Simulation summary

Crystal & Space group & Case & Theory & Remark & Result \\
\hline
bare W(110) & - & reaction SiMe2(nBu)(NMe2) → C8H20NSi* + H* (by C-H scission; SiMe2(nBu)(NMe2) = butyl(dimethylamino)dimethylsilane), 1.13 nm² cell & RPBE//r²SCAN+rVV10 & r2SCAN+rVV10 missed its lab check on barriers; crowded by its periodic images & activation energy from the adsorbed state 0.52 eV; ETS − E(separated reactants) 1.27 eV \\
the reaction Ru(C2H5)Cp(CO)2* + O* → Ru(C2H5)Cp(CO)* + CO2* on Ru(0001) & - & - & harmonic transition-state theory on optB88-vdW//rev-vdW-DF2 & the same calculation in rev-vdW-DF2 missed its lab check on barriers; the saddle is only one stage's, and another may be higher; DFT didn't follow the whole path & log10 of the forward rate coefficient in s⁻¹ per surface site at 200 °C, for unit coverages of the reactants -3.8; log10 of the forward rate coefficient in s⁻¹ per surface site at 300 °C, for unit coverages of the reactants -0.9; log10 of the forward rate coefficient in s⁻¹ per surface site at 400 °C, for unit coverages of the reactants 1.1; log10 of the reverse rate coefficient in s⁻¹ per surface site at 300 °C, for unit coverages of the reacting species 5.9 \\
AlNi & Pm-3m & compressed along the [110] axis, cell otherwise free to relax & RPBE & - & compressive true stress σ_true at 12% compressive strain 14.3 GPa; compressive true stress σ_true at 13% compressive strain 14.3 GPa; compressive true stress σ_true at 14% compressive strain 14.2 GPa; compressive true stress σ_true at 16% compressive strain 12.9 GPa \\
isolated O⁰–Ta⁰ atom pair & - & lowest electronic state identified & scalar-relativistic r²SCAN & - & HOMO level at 0.2 Å separation -3.15 eV; HOMO level at 0.25 Å separation -3.11 eV; HOMO level at 0.3 Å separation -3.14 eV; HOMO level at 0.35 Å separation -3.52 eV; HOMO level at 0.4 Å separation -4.02 eV; HOMO level at 0.45 Å separation -4.26 eV \\
O vacancy with added H and OH near the interface of HfO2/SiO2 on Si0.75Ge0.25(001) strained to Si & - & in amorphous SiO2, 0.1 Å from interface 1, where SiO2 meets the top (001) surface of Si0.75Ge0.25 & r2SCAN & one site in one model; shallow levels aren't counted; a lower structure may be missing & stable charge state q for EF anywhere in the Si0.75Ge0.25 band gap 0.00 e \\
cerium-doped Pca2_1 HfO2 (12.5% of cation sites) with the dopants filling neighbouring cation planes perpendicular to the polar c axis successively & - & zero external stress, Hf28Ce4O64 periodic cell, one domain, index 1 for the long axis and 3 for the polar axis, pointing along P relative to fluorite & PBEsol & not checked against measurements & piezoelectric coefficient d33 -2.4 pm/V; piezoelectric coefficient d31 -2.0 pm/V; piezoelectric coefficient d32 -2.2 pm/V; piezoelectric coefficient d15 -1.5 pm/V; piezoelectric coefficient d24 7.5 pm/V; d33,f (clamped film, along c) -3.83 pm/V \\
Si(100)-(2×1), with one OH and one H on each dimer, and every OH on the same side of the row & - & Hf atom (bonded to 4 Br, and to O of the surface) of intact adsorbed HfBr4, coverage 0.85 per nm² & HSE06 ΔSCF on r²SCAN+rVV10 geometries & its lab check passed, but had no case like this; its calibration, in a metal, may not carry over; less sure, as electrons probably drifted into a level that the hole pulls down; less sure for a transition metal in a compound & binding energy Eb of the hafnium 4f7/2 level with respect to the vacuum level of the surface without adsorbates (calibrated to one measured line) 21.88 eV \\
reaction [In(H2O)6]³⁺ + Br⁻ ⇌ [InBr(H2O)5]²⁺ + H2O in aqueous solution & - & - & r²SCAN-D4/SMD//B3LYP-D4 with no outer waters & the same calculation in ωB97M-V/SMD missed its lab check; the method's mean absolute error on like measurements is 8.8 log units & lg K for complex formation at 25 °C 12.1 \\
gaseous tBuSH⁺ & - & doublet, cation of: tert-butanethiol & ωB97X-D3(BJ) & - & algebraically smallest Hirshfeld charge of an individual CH3 moiety 0.12 e; Hirshfeld charge of the most positive CH3 group 0.13 e; charge from Hirshfeld population analysis on the C atom with no H attached 0.01 e; Hirshfeld fragment charge q(SH) 0.61 e; lowest net spin Nα − Nβ on one CH3 group (Hirshfeld partitioning) 0.00; highest CH3 group spin population (Hirshfeld) 0.05 \\
the Al adatom on Al/Ru-terminated Os2Al3-type Ru2Al3(110) & - & ideal cut & r2SCAN & not checked against measurements; this ideal face wouldn't be stable in equilibrium; uses lower magnetic states in which it wasn't relaxed & effective formation energy (stoichiometric bulk reference, 300 °C) 0.05 eV \\
single Ga impurity in porous organosilicate glass (SiCOH) with methyl groups numbering two-thirds of the Si atoms & - & charge q = +1, average of all cells & PBEsol on r²SCAN geometries & not checked against measurements; the glass is a bond-switching model & barrier to diffuse 10 Å from its lowest-energy site 0.50 eV \\
hexagonal close-packed Pb & - & DFT-r2SCAN optimised crystal structure & r²SCAN + Boltzmann transport with a constant mean free path & not checked against measurements & three-axis average of the transverse orbital MR at a field-mean free path product of 100 T nm 1.5 %; three-axis average of the transverse orbital MR at a field-mean free path product of 1000 T nm 28 %; longitudinal orbital magnetoresistance Δρ/ρ at Bℓ = 100 T nm, averaged over three axes 0.81 %; longitudinal orbital magnetoresistance Δρ/ρ at Bℓ = 1000 T nm, averaged over three axes 13 % \\
α-quartz SiO2(0001) with 9.7 geminal silanols per nm² & - & Cl atom (bonded to Al; one of 3 alike) of intact adsorbed AlCl3, coverage 0.70 per nm² & HSE06 ΔSCF on r²SCAN+rVV10 geometries & not checked against measurements & Cl 2p3/2 binding energy shift relative to Cl bonded to Al in gas-phase AlCl3 -1.69 eV \\
isolated Ar⁰–Cu⁰ atom pair & - & pair energy minus the sum of the isolated-atom energies, lowest state found & scalar-relativistic PBE0 & not checked against measurements & interaction energy at a separation of 1.1 Å 45.33 eV; interaction energy at a separation of 1.2 Å 29.37 eV; interaction energy at a separation of 1.3 Å 18.86 eV; interaction energy at a separation of 1.4 Å 12.02 eV; interaction energy at a separation of 1.5 Å 7.627 eV; interaction energy at a separation of 1.6 Å 4.845 eV \\
acetylacetone (enol) adsorbed on aminated monoclinic HfO2(001), with 3.8 bridging NH2 and 3.8 bridging OH per nm² & - & not dissociated, surface concentration 0.95E14 cm-2 & RPA+rSE@PBEsol//r²SCAN+rVV10 & not checked against measurements; the surface is metastable, as it has a lower form; at best metastable, as a reacted form is lower in r2SCAN+rVV10 & E_ads (negative for stable adsorption) -0.83 eV \\
ZrO2, tetragonal, S.G. P42/nmc, cation sites 12.5% Y and 12.5% Nb & - & zero external stress, random alloy modelled by one Zr24Y4Nb4O64 SQS & PBEsol & not checked against measurements & average high-frequency dielectric constant ε∞ 5.55 \\
AlSb & - & interstitial sodium & r²SCAN+rVV10 & - & Bader charge of the Na atom in charge state +1 0.79 e \\
amorphous phase of Al2SiO5 & - & reaction Si-O + NH3 → Si-NH2 + H-O of one molecule with one Si-O bond, at one Si–O–Al linkage of 156° chosen for a low-energy product, scissile bond 1.6 Å, 4 O around the attacked Si, 1 Si and 1 Al around the leaving O & r²SCAN+rVV10 & barely checked against measurements; a learned potential made the glass; other bonds change too; probably about 0.2 eV too low, to judge by coupled cluster on molecules; the search is unsure in glasses with a metal; the highest of 3 saddles; a higher saddle may lie on the way & transition-state energy relative to the gas-phase molecule and pristine glass 0.98 eV \\
initially bare Al(110), after adsorbing 6.7 N per nm² & - & reaction N(g) → N(surface), 0.90 nm² cell & r²SCAN+rVV10 & this method missed its lab check; a rebuilt layer, which a real surface needn't reach & mean ΔE_rxn from zero up to this coverage -6.72 eV \\
GaInO4Zn & P2/m & complex of a gallium monovacancy and a hafnium dopant on an indium site, ordered cation arrangement, most stable geometry at each charge q & HSE06 & not checked against measurements & relaxation volume for q = -2, EF at the VBM 2.4 Å3; trace of the relaxation volume tensor for q = -2, EF at the CBM -4.9 Å3; linear strain dependence of the formation energy under in-plane biaxial tension on (001), defect charge -2, Fermi level pinned at the valence band edge -221 meV/%; strain derivative of the defect formation energy under uniaxial tension along [100], charge state -2, Fermi level at the VBM -30 meV/% \\
gas-phase reaction WO2Cl2 + CH3OH → WO2(CH3O)Cl + HCl & - & - & r²SCAN-D4//ωB97X-D3(BJ) & the same calculation in ωB97M-V missed its lab check on transition metals' reaction enthalpies & enthalpy of reaction at 298 K -2.1 kJ/mol \\
amorphous InGaZnO_x (In/Ga/Zn molar ratio 2/1/2) & - & H atom (neighbours In at 1.92 Å (which has 5 O), In at 2.01 Å (5 O); nearest O at 2.63 and 2.76 Å) at an O vacancy holding two H (charge +2; as one H on metal and a hydroxyl; the missing O was bonded to 2 In and 2 Zn; nearest metals In at 2.2 Å, In at 2.6 Å, Zn at 2.7 Å, Zn at 3.0 Å and In at 3.8 Å) & r2SCAN & such values missed their lab check, which had only other elements; a learned potential made the glass; the structure isn't a minimum in HSE06; the sign means little, as η is near 1 & ²H quadrupole coupling constant C_Q 0.029 MHz; asymmetry parameter of the nuclear quadrupole interaction 0.99 \\
fluorosilicate glass (SiOF) with 7% F (modelled as Si36F8O68) & - & reaction Si-O + HCl → Si-Cl + H-O of one molecule with one Si-O bond, at one 1.62 Å bond picked for a low product, with the attacked Si bonded to 1 F and 3 O, and the leaving O to 2 Si at an angle of 135° to the bond & transition-state theory on r²SCAN+rVV10 & not checked against measurements; the glass is a bond-switching model; no tunnelling or back reaction & log10(A/s⁻¹) at 25 °C (ZPE term included in A) 11.5; log₁₀ k (k in s⁻¹, from the reactant complex, 400 °C) -0.5; log₁₀ k_eff (effective rate per bond in s⁻¹, equilibrium with 1 bar gas, 400 °C) -3.5; log10(A/s⁻¹) at 400 °C (ZPE term included in A) 11.0; log₁₀ k (k in s⁻¹, from the reactant complex, 900 °C) 4.3; log₁₀ k_eff (effective rate per bond in s⁻¹, equilibrium with 1 bar gas, 900 °C) 0.3 \\
Ni & Fm-3m & adsorbed atomic O on the (111) surface, unreconstructed, with the A step (close-packed, with a square microfacet), on the vicinal (557) surface with terraces 12.0 Å wide, one O per 7.3 Å of step, with O at the step, bonded to 2 Ni of the step's edge and 2 Ni of the step's foot & PBEsol & - & z − z(unrelaxed step edge) -0.32 Å; Δx from the unrelaxed step edge (+x towards the lower terrace) 1.29 Å; minimum O-Ni distance 1.87 Å \\
CHOH* dissociation to HCO* and H* on the Mo/N termination of β-Mo2N(001) & - & - & harmonic transition-state theory on r²SCAN+rVV10//rev-vdW-DF2 & the same calculation in rev-vdW-DF2 missed its lab check on barriers; the program warned about an electronic state & log10(kf/s⁻¹) at 200 °C 6.7; log10(kf/s⁻¹) at 300 °C 7.8; log10(kf/s⁻¹) at 400 °C 8.6 \\
a free-standing (100) film of 2 cation layers cut from rutile (P42/mnm) SnO2 & - & bare & r²SCAN+rVV10 & this method missed its lab check & percentage change from bulk in the separation of cation layers 1 and 2 (labelled from the surface inwards, mean of upper and lower faces) 1.4 % \\
isolated As⁰–La⁰ atom pair & - & pair energy minus the sum of the isolated-atom energies, lowest state found & scalar-relativistic Hartree-Fock & not checked against measurements & interaction energy at a separation of 2.2 Å 0.584 eV \\
Ti(NH)Cl3* + H* -> Ti(NH)Cl2* + HCl* on N/Ti-terminated TiN (100) & - & - & r²SCAN+rVV10//rev-vdW-DF2 & the same calculation in rev-vdW-DF2 missed its lab check; only an estimate, as no saddle converged; a reactant or product has no intact minimum & E_act vs. separately adsorbed reactants 3.15 eV \\
bare w-ZnO(10-10) & - & Hf atom (in Cl3Hf; bonded to 3 Cl, and to 2 O of the surface) of the adsorbed product of the step HfCl4 → HfCl3* + Cl*, adsorption density 0.75 nm⁻² & r²SCAN on r²SCAN+rVV10 geometries & the product may have lower forms; less sure, as electrons probably drifted into a level that the hole pulls down & Bader charge of Hf with the core hole (hole charge included) 2.47 e; Bader electron gain ΔN of the adsorbate in response to core ionization (overestimates the transferred charge) 0.52 \\
4H-SiC & P63mc & O on C's site next to interstitial O, 4H polytype, charge +1, spin 1/2, on the hexagonal site of C, about Cs symmetry, nucleus: Si with 4 C at 1.87 to 1.89 Å, 2.98 Å from the atom with the most spin & PBEsol on HSE06 geometries & this charge is never the stable one & local spin population from Voronoi analysis 0.030 electrons \\
amorphous Al2O3 on amorphous InGaZnO4 & - & mean line of the regular O atoms inside the amorphous InGaZnO4 in a stack & PBEsol ΔSCF on HSE06 geometries & one small model of the interface & O 1s photoelectron binding energy Eb (from the a-InGaZnO4 valence-band top, scale anchored to one experimental line) 528.93 eV \\
oxidative addition RhH(CO)3(g) + SiH2Cl2(g) → RhH(SiH2Cl)Cl(CO)3(g) & - & - & transition-state theory with Eckart tunneling on CCSD(T)//ωB97X-D3(BJ) & the same calculation in ωB97M-V missed its lab check on rates; may be far slower at low pressure; its basis overbinds saddles with such heavy atoms, so the barrier is probably too low & log₁₀ of the rate coefficient in cm³ molecule⁻¹ s⁻¹ at 100 °C in the high-pressure limit -23.7; log₁₀ of the rate coefficient in cm³ molecule⁻¹ s⁻¹ at 200 °C in the high-pressure limit -22.0; log₁₀ of the rate coefficient in cm³ molecule⁻¹ s⁻¹ at 300 °C in the high-pressure limit -20.8; log₁₀ of the rate coefficient in cm³ molecule⁻¹ s⁻¹ at 400 °C in the high-pressure limit -19.9 \\